compound	symmetry	system	functional	remark	result
HgIn4P4S	#82	substitutional zinc impurity at the indium site	r2SCAN, against HSE06's band edges	-	defect's donor level, below the conduction-band bottom 0.96 eV; defect's acceptor level, above the valence-band top 0.04 eV; defect's deepest level, from the nearer band edge 0.04 eV
BaZn2O3	#36	substitutional gallium impurity at the zinc site	a hydrogen-like model (on r2SCAN's band mass)	a hydrogen-like estimate	defect's donor level, below the conduction-band bottom 0.03 eV; defect's deepest level, from the nearer band edge 0.03 eV